DFT results

Task: estimate the r2SCAN meta-GGA result for half-Heusler LiAlSi.
Answer: high-frequency dielectric constant ε<sub>∞</sub> 13.3, ionic dielectric constant ε<sub>ion</sub> 3.35, refr. index 3.64, n<sub>max</sub> − n<sub>min</sub> 0.000, R (below E<sub>g</sub>) 0.324 and high-frequency polarizability α<sub>∞</sub> 9.94 Å³ per formula unit

Task: estimate the HSE06 hybrid DFT result for Ba<sub>2</sub>MnB<sub>6</sub>O<sub>12</sub> (No. 148).
Answer: high-frequency dielectric constant ε<sub>∞</sub> 2.82, refr. index 1.68, n<sub>max</sub> − n<sub>min</sub> 0.117, R (below E<sub>g</sub>) 0.064 and high-frequency polarizability α<sub>∞</sub> 22.3 Å³ per formula unit

Q: What does HSE06 hybrid DFT give for SrLa<sub>3</sub>VO<sub>8</sub> (No. 63)?
A: The high-frequency dielectric constant ε<sub>∞</sub> is 3.68, the refr. index is 1.92, the n<sub>max</sub> − n<sub>min</sub> is 0.056, the R (below E<sub>g</sub>) is 0.099 and the high-frequency polarizability α<sub>∞</sub> is 23.8 Å³ per formula unit.

Task: estimate the HSE06 hybrid DFT result for InGaS3 (Cmc21).
Answer: high-frequency dielectric constant ε<sub>∞</sub> 5.71, refr. index 2.39, n<sub>max</sub> − n<sub>min</sub> 0.283, R (below E<sub>g</sub>) 0.168 and high-frequency polarizability α<sub>∞</sub> 16.2 Å³ per formula unit

Q: What does HSE06 hybrid DFT give for Ca<sub>2</sub>MnO<sub>4</sub> (dicalcium manganate) (No. 139)?
A: The high-frequency dielectric constant ε<sub>∞</sub> is 4.92, the refr. index is 2.22, the n<sub>max</sub> − n<sub>min</sub> is 0.039, the R (below E<sub>g</sub>) is 0.143 and the high-frequency polarizability α<sub>∞</sub> is 10.9 Å³ per formula unit.

Task: estimate the r2SCAN meta-GGA result for Sc<sub>2</sub>(CN<sub>2</sub>)<sub>3</sub> (scandium carbodiimide) (No. 12).
Answer: high-frequency dielectric constant ε<sub>∞</sub> 5.28, ionic dielectric constant ε<sub>ion</sub> 9.35, refr. index 2.30, n<sub>max</sub> − n<sub>min</sub> 0.896, R (below E<sub>g</sub>) 0.155 and high-frequency polarizability α<sub>∞</sub> 16.9 Å³ per formula unit

Task: estimate the r2SCAN+U and HSE06 result for CsMnF<sub>4</sub>·2H<sub>2</sub>O (No. 15).
Answer: high-frequency dielectric constant ε<sub>∞</sub> 2.16, ionic dielectric constant ε<sub>ion</sub> 2.86, refr. index 1.47, n<sub>max</sub> − n<sub>min</sub> 0.052, R (below E<sub>g</sub>) 0.036 and high-frequency polarizability α<sub>∞</sub> 10.3 Å³ per formula unit

Task: estimate the HSE06 hybrid DFT result for AgMgGaSe<sub>3</sub> (No. 8).
Answer: high-frequency dielectric constant ε<sub>∞</sub> 5.86, refr. index 2.42, n<sub>max</sub> − n<sub>min</sub> 0.030, R (below E<sub>g</sub>) 0.173 and high-frequency polarizability α<sub>∞</sub> 22.2 Å³ per formula unit

Q: What does r2SCAN and r2SCAN+rVV10 give for BiCdSe<sub>2</sub>I (No. 12)?
A: The high-frequency dielectric constant ε<sub>∞</sub> is 9.45, the ionic dielectric constant ε<sub>ion</sub> is 25.5, the refr. index is 3.07, the n<sub>max</sub> − n<sub>min</sub> is 0.477, the R (below E<sub>g</sub>) is 0.259 and the high-frequency polarizability α<sub>∞</sub> is 25.7 Å³ per formula unit.

Task: estimate the HSE06 hybrid DFT result for Cs2Hg3S4 (Ibam).
Answer: high-frequency dielectric constant ε<sub>∞</sub> 4.82, refr. index 2.19, n<sub>max</sub> − n<sub>min</sub> 0.236, R (below E<sub>g</sub>) 0.140 and high-frequency polarizability α<sub>∞</sub> 34.9 Å³ per formula unit

Q: What does r2SCAN and r2SCAN+rVV10 give for Ba<sub>5</sub>Te<sub>4</sub>Se (No. 71)?
A: The high-frequency dielectric constant ε<sub>∞</sub> is 5.28, the ionic dielectric constant ε<sub>ion</sub> is 6.51, the refr. index is 2.30, the n<sub>max</sub> − n<sub>min</sub> is 0.003, the R (below E<sub>g</sub>) is 0.155 and the high-frequency polarizability α<sub>∞</sub> is 58.6 Å³ per formula unit.

Q: What does HSE06 hybrid DFT give for BaFe<sub>2</sub>Se<sub>4</sub> (No. 87)?
A: The high-frequency dielectric constant ε<sub>∞</sub> is 7.42, the refr. index is 2.72, the n<sub>max</sub> − n<sub>min</sub> is 0.427, the R (below E<sub>g</sub>) is 0.214 and the high-frequency polarizability α<sub>∞</sub> is 29.7 Å³ per formula unit.